Relaxed structures from a DFT study of MoO2Cl2 adsorbed on bare GaP(110)

They can include metastable forms and reference structures, such as a clean host or a free molecule. Learned potentials proposed many of the starting structures, and made any amorphous part.

A slab (Cl2Ga30MoO2P30), relaxed in r2SCAN+rVV10 with the first 24 atoms held:
65
Lattice="11.5331 0 0 0 10.8735 0 0 0 29" pbc="T T F"
P 1.923 1.507 5
P 5.767 1.509 5
P 9.61 1.507 5
P 1.922 6.945 5.001
P 5.767 6.945 5
P 9.611 6.945 5.001
Ga 0 0.376 5.609
Ga 3.845 0.375 5.609
Ga 7.688 0.375 5.609
Ga 0 5.812 5.609
Ga 3.845 5.813 5.609
Ga 7.689 5.813 5.609
Ga 1.923 2.694 7.054
Ga 5.767 2.695 7.055
Ga 9.611 2.694 7.054
P 0 4.058 7.123
P 3.844 4.06 7.124
P 7.689 4.06 7.124
Ga 1.922 8.131 7.055
Ga 5.767 8.131 7.055
Ga 9.611 8.131 7.055
P 0 9.496 7.125
P 3.844 9.496 7.125
P 7.689 9.496 7.125
P 5.766 1.338 9.008
P 1.911 1.369 9.049
P 9.622 1.369 9.048
Ga 3.837 5.466 9.032
Ga 7.698 5.468 9.03
P 5.767 6.835 9.046
Ga 0.001 5.441 9.055
P 1.917 6.834 9.057
P 9.617 6.835 9.057
Ga -0.001 10.842 9.07
Ga 3.823 10.86 9.053
Ga 7.71 10.86 9.052
Ga 5.769 2.773 10.863
P 3.837 4.086 10.919
P 7.699 4.086 10.914
Ga 1.932 2.706 11.016
Ga 9.604 2.708 11.015
P 0.002 4.059 10.98
P 3.845 9.492 10.988
P 7.688 9.492 10.988
P 11.532 9.459 11.009
Ga 1.933 8.081 11.105
Ga 5.766 8.103 11.071
Ga 9.598 8.078 11.107
Ga 0.002 0.361 12.494
Ga 3.736 0.357 12.505
Ga 7.803 0.36 12.5
Ga 11.532 5.787 12.547
Ga 3.895 5.639 12.677
Ga 7.631 5.628 12.679
P 5.769 1.487 12.87
P 1.892 1.552 13.119
P 9.645 1.554 13.117
P 1.948 6.869 13.137
P 9.579 6.862 13.139
P 5.766 6.954 13.088
O 7.162 4.058 14.037
O 4.344 4.084 14.059
Mo 5.749 3.338 14.733
Cl 5.625 1.331 15.953
Cl 5.82 4.335 16.786

A slab (Cl2Ga30MoO2P30), relaxed in r2SCAN+rVV10 with the first 24 atoms held:
65
Lattice="11.5331 0 0 0 10.8735 0 0 0 29" pbc="T T F"
P 1.923 1.507 5
P 5.767 1.509 5
P 9.61 1.507 5
P 1.922 6.945 5.001
P 5.767 6.945 5
P 9.611 6.945 5.001
Ga 0 0.376 5.609
Ga 3.845 0.375 5.609
Ga 7.688 0.375 5.609
Ga 0 5.812 5.609
Ga 3.845 5.813 5.609
Ga 7.689 5.813 5.609
Ga 1.923 2.694 7.054
Ga 5.767 2.695 7.055
Ga 9.611 2.694 7.054
P 0 4.058 7.123
P 3.844 4.06 7.124
P 7.689 4.06 7.124
Ga 1.922 8.131 7.055
Ga 5.767 8.131 7.055
Ga 9.611 8.131 7.055
P 0 9.496 7.125
P 3.844 9.496 7.125
P 7.689 9.496 7.125
Ga 7.682 0.022 9.033
Ga 11.531 0.022 9.035
P 1.924 1.384 9.046
P 9.606 1.397 9.049
Ga 0.018 5.427 9.049
P 1.932 6.809 9.045
P 9.614 6.79 9.035
Ga 3.846 0.003 9.056
P 5.765 1.395 9.053
Ga 3.846 5.417 9.057
Ga 7.675 5.43 9.052
P 5.76 6.812 9.05
Ga 9.603 8.225 10.908
P 0.01 9.526 10.933
P 7.673 9.534 10.932
P 0.002 4.035 10.966
P 3.843 4.011 10.97
P 7.702 4.066 10.991
Ga 1.913 8.14 11.017
Ga 5.769 8.149 11.022
P 3.84 9.502 10.985
Ga 1.917 2.637 11.078
Ga 5.784 2.656 11.088
Ga 9.613 2.656 11.081
Ga 3.851 0.369 12.54
Ga 0.11 5.761 12.486
Ga 3.825 5.768 12.456
Ga 7.55 5.805 12.508
Ga 7.733 0.223 12.68
Ga 11.511 0.214 12.691
P 9.617 6.892 12.923
P 1.911 1.465 13.124
P 5.794 1.465 13.126
P 9.618 1.507 13.103
P 1.953 6.96 13.098
P 5.689 6.969 13.109
O 11.276 9.565 14.061
Cl 7.874 9.278 14.407
Mo 10.198 8.503 14.905
O 11.077 7.19 15.472
Cl 9.734 9.477 16.912

A slab (Cl2Ga30MoO2P30), relaxed in r2SCAN+rVV10 with the first 24 atoms held:
65
Lattice="11.5331 0 0 0 10.8735 0 0 0 29" pbc="T T F"
P 1.923 1.507 5
P 5.767 1.509 5
P 9.61 1.507 5
P 1.922 6.945 5.001
P 5.767 6.945 5
P 9.611 6.945 5.001
Ga 0 0.376 5.609
Ga 3.845 0.375 5.609
Ga 7.688 0.375 5.609
Ga 0 5.812 5.609
Ga 3.845 5.813 5.609
Ga 7.689 5.813 5.609
Ga 1.923 2.694 7.054
Ga 5.767 2.695 7.055
Ga 9.611 2.694 7.054
P 0 4.058 7.123
P 3.844 4.06 7.124
P 7.689 4.06 7.124
Ga 1.922 8.131 7.055
Ga 5.767 8.131 7.055
Ga 9.611 8.131 7.055
P 0 9.496 7.125
P 3.844 9.496 7.125
P 7.689 9.496 7.125
Ga 3.858 0.032 9.033
Ga 7.679 0.001 9.049
Ga 11.52 0.042 9.021
P 1.926 1.394 9.049
P 5.774 1.405 9.05
P 9.589 1.389 9.046
P 1.923 6.784 9.017
P 9.613 6.797 9.034
Ga 3.859 5.428 9.053
Ga 7.701 5.411 9.068
Ga 11.521 5.402 9.082
P 5.778 6.804 9.052
Ga 1.91 8.271 10.84
P 11.505 9.536 10.895
P 7.716 4.043 11.014
P 11.515 3.988 10.994
P 3.83 4.052 10.986
Ga 5.764 8.141 11.018
Ga 9.619 8.127 10.992
P 3.868 9.538 10.953
P 7.692 9.492 10.966
Ga 1.912 2.641 11.089
Ga 9.621 2.596 11.107
Ga 5.779 2.697 11.062
Ga 7.723 0.345 12.527
Ga 3.864 0.389 12.522
Ga 3.928 5.786 12.511
Ga 7.669 5.815 12.517
Ga 0.077 0.107 12.736
Ga 11.404 5.59 12.659
P 1.839 6.868 12.71
P 9.59 6.98 13.049
P 1.938 1.477 13.129
P 5.8 1.501 13.106
P 5.764 6.997 13.128
P 9.669 1.397 13.152
O 0.404 9.426 14.003
Mo 0.932 7.967 14.813
Cl 0.5 5.349 14.977
O 2.415 8.297 15.501
Cl 11.024 7.88 16.575
